Calculations on orthorhombic Sc2TiNi3 intermetallic (Immm) with r2SCAN yield an Im ε_inter at ħω = 3 eV of 18 and an Im ε_inter at ħω = 5 eV of 7.5.
Calculations on MgPd3Sn3 (R-3) with r2SCAN yield an Im ε_inter at ħω = 0.5 eV of 19, an Im ε_inter at ħω = 0.75 eV of 11, an Im ε_inter at ħω = 1 eV of 9.4, an Im ε_inter at ħω = 1.25 eV of 13, an Im ε_inter at ħω = 1.5 eV of 18 and an Im ε_inter at ħω = 2 eV of 20.
Calculations on monoclinic Ba2CuAu2 intermetallic (C2/m) with r2SCAN yield an Im ε_inter at ħω = 3 eV of 5.4 and an Im ε_inter at ħω = 5 eV of 4.4.
With r2SCAN, we obtain for monoclinic Ce2Tc3Cu intermetallic (C2/m) an Im ε_inter at ħω = 0.5 eV of 99, an Im ε_inter at ħω = 0.75 eV of 77, an Im ε_inter at ħω = 1 eV of 68, an Im ε_inter at ħω = 1.25 eV of 60, an Im ε_inter at ħω = 1.5 eV of 51 and an Im ε_inter at ħω = 2 eV of 35.